SrZn (space group P63/mmc) was studied in r2SCAN+rVV10, where its calculated band gap equals 0.00 eV.
CrTa2S6 (space group C2/m) was studied in r2SCAN+rVV10, where its calculated band gap equals 0.00 eV.
Within r²SCAN, V9Te8 (space group P1) is found to have a calculated band gap of 0.31 eV.
A randomly mixed alloy of Ba5Nb1.5Ta2.5O15 (space group P-3m1) was studied in HSE06, where its calculated band gap equals 4.27 eV.